Computed values

1. TiSi<sub>3</sub>C<sub>4</sub> [P3m1]: DFT (PBEsol) lowest optical phonon at the zone centre (negative if imaginary) 106.4 cm⁻¹, mean electronic relative permittivity 10.20, long-wavelength refractive index (mean over directions) 3.193
2. Ca<sub>2</sub>SnGeAs<sub>4</sub> [I-4]: hybrid DFT (HSE06) volume 27.8 Å³ per atom
3. Ba<sub>3</sub>Mg<sub>2</sub>Cu<sub>2</sub>Bi<sub>4</sub> [P-3m1]: DFT (r2SCAN) volume 32.3 Å³ per atom
4. MgHg2ZnTe4 [P-4m2]: hybrid DFT (HSE06) lattice constant a 4.548 Å, lattice constant c 12.87 Å, density 6.248 g/cm³, mean distance to the nearest neighbour 2.763 Å
5. In<sub>4</sub>Ga<sub>2</sub>As<sub>3</sub>Sb<sub>3</sub> [P3m1], under uniaxial strain of -0.5% in the [1-100] direction: DFT (r2SCAN) energy relative to the unstrained cell 0.162 meV/atom, uniaxial stress, positive in tension -0.350 GPa
6. ZnPd<sub>2</sub>Cu [Fm-3m], +1.6% biaxial strain in (110), no Poisson relaxation: DFT (PBEsol) lowest optical phonon at the zone centre (negative if imaginary) 146.0 cm⁻¹
7. Nb<sub>3</sub>Co<sub>2</sub>Cu [P-3m1], under uniaxial strain of +1% in the [11-20] direction: HISS calculated band gap 0.00 eV
8. ZrTaSeTe<sub>3</sub> [P3m1], (0001)-plane biaxial strain: -0.5%: r2SCAN+D3(BJ) lowest optical phonon at the zone centre (negative if imaginary) 23.78 cm⁻¹
9. L12 Ag<sub>3</sub>Mg: hybrid DFT (HSE06) formation energy -0.14 eV per atom
10. K<sub>3</sub>YLu<sub>2</sub>Te<sub>6</sub> [C2/m]: r2SCAN+rVV10 hole mass (harmonic mean over directions) 0.334 m_e, energy of mixing from KLuTe2 and KYTe2 in the R-3m structure 0.735 meV/atom
11. BaPtZn<sub>2</sub> [R-3m]: hybrid DFT (HSE06) (remark: without LO-TO splitting) highest zone-center phonon frequency 181 cm⁻¹
12. Cd<sub>2</sub>Zn<sub>4</sub>S<sub>3</sub>Te<sub>3</sub> [P3m1]: DFT (r2SCAN) lowest optical phonon at the zone centre (negative if imaginary) 20.41 cm⁻¹, mean lattice thermal conductivity at 300 K 2.886 W/(m K), lattice thermal conductivity across the c axis at 300 K 3.380 W/(m K), mean lattice thermal conductivity at 300 K with a single isotope of each element 2.936 W/(m K)
13. TaIrAl [Imma]: DFT (r2SCAN) density 14.50 g/cm³, mean distance to the nearest neighbour 2.629 Å, lattice constant a 4.991 Å, lattice constant b 5.275 Å, lattice constant c 6.961 Å, mean distance from the Ir site to its 6 nearest neighbours 2.556 Å
14. TiW<sub>2</sub>Mo<sub>2</sub>C<sub>5</sub> [P3m1]: MACE-MPA-0 (machine-learned potential) bulk modulus 375 GPa
15. Rb<sub>2</sub>SeCl<sub>4</sub>IBr [I4mm]: EV93 hole mass (harmonic mean over directions) 1.548 m_e
16. Fe<sub>3</sub>PtCo<sub>2</sub> [Cmmm]: EAM (force field) volume 11.7 Å³ per atom